DFT results

tetragonal Rb₂HgF₄ (rubidium mercury fluoride) (I4/mmm, tetragonal), at 1.5 GPa by HSE06@PBE -> calculated Eg 3.59 eV
berndtite (SnS₂) (P3̄m1, trigonal) by HSE06@PBE -> calculated Eg 2.06 eV; vs lab value: band gap 2.31 eV
trigonal Ga₆N₃P₂As (P3m1, trigonal), -2.4% biaxial strain in the (0001) plane by r2SCAN -> calculated Eg 0.00 eV
orthorhombic BaSrHfPbO₆ (Pmm2, orthorhombic) by vdW-DF2 -> calculated Eg 0.59 eV
tetragonal Sr₃Zr₂SnO₉ (strontium zirconium tin oxide) (P4/mmm, tetragonal), at 3 GPa by HSE06@PBE -> calculated Eg 4.79 eV
YSc6InN8 (Pmm2), -0.75% biaxial strain in the (001) plane by LDA (remark: doubtful: the gap is so narrow that the bands may be crossed or inverted) -> calculated Eg 0.14 eV
trigonal CdZnSeTe (P3m1, trigonal) by PBE -> calculated Eg 0.65 eV
Pb2SnTiO6 (P4/mmm) by PBE0 -> calculated Eg 4.25 eV